First-principles data

- Ni23CuSn4Ge2TeSe3 in #99: r²SCAN mean surface energy of the equilibrium shape 0.63 J/m², share of the equilibrium shape on its main form of face 73 %, elongation of the equilibrium shape 1
- zirconium chloride (ZrCl4) in #18: r2SCAN+rVV10 mean surface energy of the equilibrium shape 0.18 J/m², share of the equilibrium shape on its main form of face 39 %, flatness of the equilibrium shape 1.89, elongation of the equilibrium shape 1.25, sphericity of the equilibrium shape 0.85, formation energy of a 5 nm particle -2.084 eV per atom
- Li3V4B10F2 in #166: r²SCAN mean surface energy of the equilibrium shape 1.43 J/m², flatness of the equilibrium shape 2.67, elongation of the equilibrium shape 1
- Tl2GeF6 in #166: r²SCAN mean surface energy of the equilibrium shape 0.13 J/m², share of the equilibrium shape on its main form of face 44 %, flatness of the equilibrium shape 1.16, elongation of the equilibrium shape 1, sphericity of the equilibrium shape 0.87, formation energy of a 5 nm particle -2.440 eV per atom
- AlO(OH) in #12: r²SCAN mean surface energy of the equilibrium shape 0.67 J/m², share of the equilibrium shape on its main form of face 46 %, flatness of the equilibrium shape 1.54, elongation of the equilibrium shape 2.25, sphericity of the equilibrium shape 0.78, formation energy of a 5 nm particle -2.405 eV per atom; vs experimental value: AlO(OH) (boehmite, Cmcm): mean surface energy = 0.5 J/m² (surface enthalpy)
- zirconium tantalum sulfide (ZrTa4S) in #129: r²SCAN mean surface energy of the equilibrium shape 0.42 J/m², share of the equilibrium shape on its main form of face 86 %, flatness of the equilibrium shape 11.60, elongation of the equilibrium shape 1, sphericity of the equilibrium shape 0.41
- manganese uranium oxide (MnUO4) in #65: r2SCAN+U mean surface energy of the equilibrium shape 0.75 J/m², share of the equilibrium shape on its main form of face 40 %, flatness of the equilibrium shape 1.57, elongation of the equilibrium shape 1.06, sphericity of the equilibrium shape 0.87, formation energy of a 5 nm particle -2.904 eV per atom
- Ba3SiO5 in #140, face: (0 0 1): r2SCAN+rVV10 mean surface energy of the equilibrium shape 0.97 J/m², share of the equilibrium shape on its main form of face 53 %, flatness of the equilibrium shape 1, elongation of the equilibrium shape 1.07, sphericity of the equilibrium shape 0.93, formation energy of a 5 nm particle -3.101 eV per atom